Simulation summary

When Cl at an interstitial site (Clᵢ) in scandium trialuminide (Al₃Sc) in Pm-3m (at 1 bar Cl₂, assuming no compound formation) is calculated with r2SCAN+rVV10 on rescaled r2SCAN geometries (remark: not checked against measurements), the log₁₀ solubility of Cl (Cl/host atomic ratio) at 100 °C is -47.3, the log₁₀ solubility of Cl (Cl/host atomic ratio) at 400 °C is -27.7 and the log₁₀ solubility of Cl (Cl/host atomic ratio) at 800 °C is -18.6. We ran RPBE on rescaled r2SCAN geometries on one chlorine atom captured by a single vacancy in palladium (Pd) in Fm-3m (vacancies in thermal equilibrium, HCl and H₂ partial pressures of 1 bar each, neglecting compound formation) (remark: not checked against measurements; run without spin, though r2SCAN would give the crystal moments) and found that its log₁₀ solubility of Cl (Cl/host atomic ratio) at 100 °C is -36.8, its log₁₀ solubility of Cl (Cl/host atomic ratio) at 400 °C is -21.8 and its log₁₀ solubility of Cl (Cl/host atomic ratio) at 800 °C is -14.8.